tetragonal (P42/nmc) HfO2 with Y on 6.25% of the cation sites and compensating vacancies on 1.56% of the O sites (clamped to the polar phase's (001) plane at -2% biaxial strain, in its own lowest orientation, one quasi-random Hf30Y2O63 cell) was studied in r2SCAN+rVV10, where its mean Born effective charge of Y equals 3.98 e, its mean Born effective charge of Hf equals 5.26 e and its mean Born effective charge of O equals -2.63 e.
P42/nmc Hf0.5Zr0.5O2 containing 6.25 cation% Y, 6.25 cation% Sc and compensating vacancies on 3.12% of O sites (no applied stress, one SQS realization with cell contents Hf14Zr14Y2Sc2O62) was studied in r2SCAN+rVV10 (remark: the tetragonal cell is distorted, and is tetragonal only on average), where its mean Born effective charge of Y equals 3.95 e, its mean Born effective charge of Hf equals 5.22 e, its mean Born effective charge of Zr equals 5.35 e, its mean Born effective charge of Sc equals 3.95 e and its mean Born effective charge of O equals -2.64 e.
tetragonal (P42/nmc) ZrO2 with Y on 6.25% of the cation sites, Ge on 3.12% of the cation sites and compensating vacancies on 1.56% of the O sites (stress-free, one quasi-random Zr29Y2GeO63 cell) was studied in r2SCAN+rVV10, where its mean Born effective charge of Y equals 4.01 e, its mean Born effective charge of Zr equals 5.40 e, its mean Born effective charge of Ge equals 3.82 e and its mean Born effective charge of O equals -2.67 e.
Y-doped monoclinic Hf0.5Zr0.5O2 (P21/c) with Y on 6.25% of cation sites and charge-compensating vacancies on 1.56% of O sites (in-plane cell vectors of the polar phase's (001) plane scaled by +2% biaxial strain, own orientation of lowest energy, one special quasi-random Hf15Zr15Y2O63 cell) was studied in r2SCAN+rVV10, where its mean Born effective charge of Y equals 3.91 e, its mean Born effective charge of Hf equals 5.14 e, its mean Born effective charge of Zr equals 5.22 e and its mean Born effective charge of O equals -2.59 e.